DFT results

Crystal	Space group	Functional	Result	observed
Rb3Br2Cl	I4/mmm	r2SCAN+rVV10	ρ_calc 3.25 g/cc; formation energy with respect to competing phases 10 meV per atom; cohesive energy Ec 3.20 eV/atom	-
SrCaLaBiO₆	Pc	r2SCAN	ρ_calc 6.37 g/cc; formation energy with respect to competing phases -24 meV per atom; cohesive energy Ec 5.36 eV/atom	-
OsZn₈Ge₇As₁₂P₄	P1	r2SCAN	ρ_calc 5.36 g/cc; formation energy with respect to competing phases 75 meV per atom; cohesive energy Ec 3.16 eV/atom	-
CaSiF₆	R3̄	r2SCAN	ρ_calc 2.80 g/cc; formation energy with respect to competing phases -65 meV per atom; cohesive energy Ec 5.27 eV/atom	CaSiF6 (phase not stated): density 2.662 g/cm³ (290.7 K)
Bi₆MoO₁₂ (bismuth molybdenum oxide)	R3̄	r2SCAN	ρ_calc 8.76 g/cc; formation energy with respect to competing phases 30 meV per atom; cohesive energy Ec 4.26 eV/atom	-
RbCu2TaTe4	Ama2	r2SCAN	ρ_calc 5.86 g/cc; formation energy with respect to competing phases -8 meV per atom; cohesive energy Ec 3.75 eV/atom	-
YNi₄Ge₂ (yttrium nickel germanide)	P4₂/mnm	r2SCAN	ρ_calc 7.99 g/cc; formation energy with respect to competing phases 28 meV per atom; cohesive energy Ec 4.87 eV/atom; density of states at the Fermi energy 0.82 per eV per atom	-
Nd₂Zn₁₅Ge₂ (neodymium zinc germanide)	R3̄m	PBEsol	ρ_calc 7.73 g/cc; formation energy with respect to competing phases 52 meV per atom; density of states at the Fermi energy 0.26 per eV per atom	-
Nb-Co-Be compound NbCoBe	Imma	PBEsol	ρ_calc 7.66 g/cc; formation energy with respect to competing phases 40 meV per atom; density of states at the Fermi energy 1.01 per eV per atom	-
DyPd₄Si₃ (dysprosium palladium silicide)	P4/mmm	r2SCAN	ρ_calc 8.58 g/cc; formation energy with respect to competing phases 32 meV per atom; density of states at the Fermi energy 0.51 per eV per atom	-
Pt-Cu-In compound Pt₆Cu₅In	C2/m	r2SCAN	ρ_calc 15.58 g/cc; formation energy with respect to competing phases 45 meV per atom; cohesive energy Ec 4.89 eV/atom; density of states at the Fermi energy 0.48 per eV per atom	-
Rb₄CaCl₆ (rubidium calcium chloride)	R3̄c	r2SCAN+rVV10	ρ_calc 2.82 g/cc; formation energy with respect to competing phases -8 meV per atom; cohesive energy Ec 3.67 eV/atom	-
PdV2O6	P42/mnm	r2SCAN+U+rVV10	ρ_calc 5.60 g/cc; formation energy with respect to competing phases 58 meV per atom	-
SrHo₂Al₂O₇ (strontium holmium aluminum oxide)	I4/mmm	r2SCAN	ρ_calc 7.36 g/cc; formation energy with respect to competing phases 4 meV per atom	-
Pt8Sb	I4/mmm	r2SCAN	ρ_calc 19.66 g/cc; formation energy with respect to competing phases 30 meV per atom; cohesive energy Ec 5.42 eV/atom; density of states at the Fermi energy 1.03 per eV per atom	-
HfZrC	C2/m	r2SCAN	ρ_calc 9.27 g/cc; formation energy with respect to competing phases 42 meV per atom; cohesive energy Ec 7.30 eV/atom; density of states at the Fermi energy 0.58 per eV per atom	-
Ti₂NbAlB₈ (titanium niobium aluminum boride)	P6/mmm	r2SCAN	ρ_calc 4.80 g/cc; formation energy with respect to competing phases 34 meV per atom; cohesive energy Ec 6.48 eV/atom; density of states at the Fermi energy 0.22 per eV per atom	-
Ag₂BeSnTe₄ (silver beryllium tin telluride)	I4̄2m	r2SCAN+rVV10	ρ_calc 5.95 g/cc; formation energy with respect to competing phases 59 meV per atom; cohesive energy Ec 3.14 eV/atom	-
CaZrP₂ (calcium zirconium phosphide)	R3̄m	HSE06	ρ_calc 3.79 g/cc; formation energy with respect to competing phases -39 meV per atom	-
Nd-Au-Zn compound Nd₂Au₂Zn₁₅	R3̄m	r2SCAN	ρ_calc 8.92 g/cc; formation energy with respect to competing phases 7 meV per atom; density of states at the Fermi energy 0.32 per eV per atom	-
8H-ZnS	P63mc	r2SCAN+rVV10	ρ_calc 4.18 g/cc; formation energy with respect to competing phases -570 meV per atom; cohesive energy Ec 3.34 eV/atom	ZnS (phase not stated): density 4100 kg/m³, or 4.1 g/cm³ (Ag-activated scintillator); ZnS (zinc blende, F-43m): cohesive energy 609 kJ/mol, or 3.16 eV per atom
Tl2HfSeS2	P21/m	r2SCAN+rVV10	ρ_calc 7.80 g/cc; formation energy with respect to competing phases -6 meV per atom; cohesive energy Ec 4.51 eV/atom	-
PdGa₇Rh₈F₄₈ (palladium gallium rhodium fluoride)	R3̄	r2SCAN	ρ_calc 5.18 g/cc; formation energy with respect to competing phases 25 meV per atom; cohesive energy Ec 3.96 eV/atom	-
MgZnSe₂ (magnesium zinc selenide)	P4̄m2	r2SCAN+rVV10	ρ_calc 4.25 g/cc; formation energy with respect to competing phases 30 meV per atom; cohesive energy Ec 3.35 eV/atom	-